Simulation summary

YCu₄Si₂ (P4₂/mnm) by DFT (r2SCAN) => mass density 6.60 g/cm³, formation energy with respect to competing phases 55 meV/atom, cohesive energy Ec 4.54 eV atom⁻¹, density of states at the Fermi level 0.32 per eV per atom
Sc₄TaN₅ (C2/m) by DFT (r2SCAN) => mass density 6.46 g/cm³, formation energy with respect to competing phases 23 meV/atom, cohesive energy Ec 6.84 eV atom⁻¹, density of states at the Fermi level 0.20 per eV per atom
TiV₂Cr (Immm) by DFT (r2SCAN) => mass density 5.94 g/cm³, formation energy with respect to competing phases 65 meV/atom, cohesive energy Ec 4.33 eV atom⁻¹, density of states at the Fermi level 1.09 per eV per atom
Y7Ru2Te2 (Imm2) by hybrid DFT (HSE06) => mass density 6.08 g/cm³, formation energy with respect to competing phases 2 meV/atom
ZrTi₂N (Cmmm) by DFT (r2SCAN) => mass density 5.51 g/cm³, formation energy with respect to competing phases -13 meV/atom, cohesive energy Ec 6.07 eV atom⁻¹, density of states at the Fermi level 0.37 per eV per atom
Mg₂(BO₃)F (Pnma) by DFT (PBEsol) => mass density 3.07 g/cm³, formation energy with respect to competing phases 7 meV/atom
Ag2CdO4 (I41/a) by r2SCAN+U => mass density 7.52 g/cm³, formation energy with respect to competing phases -41 meV/atom
TbNi₂Ir₃ (P6/mmm) by DFT (r2SCAN) => mass density 15.13 g/cm³, formation energy with respect to competing phases 7 meV/atom, density of states at the Fermi level 0.76 per eV per atom
MgCdSe2 (Pna21) by DFT (r2SCAN) => mass density 4.44 g/cm³, formation energy with respect to competing phases 2 meV/atom, cohesive energy Ec 3.08 eV atom⁻¹
HfV2O7 (Pa-3) by DFT (r2SCAN) => mass density 3.73 g/cm³, formation energy with respect to competing phases -41 meV/atom, cohesive energy Ec 6.48 eV atom⁻¹
La₈Ru₃Ir₂ (C2/m) by DFT (r2SCAN) => mass density 7.64 g/cm³, formation energy with respect to competing phases 36 meV/atom, cohesive energy Ec 5.40 eV atom⁻¹, density of states at the Fermi level 0.34 per eV per atom
InTe (Fm-3m) by DFT (r2SCAN) => mass density 6.67 g/cm³, formation energy with respect to competing phases 85 meV/atom, density of states at the Fermi level 0.46 per eV per atom; vs experiment: InTe (I4/mcm): density = 6.29 g/cm³ (298 K)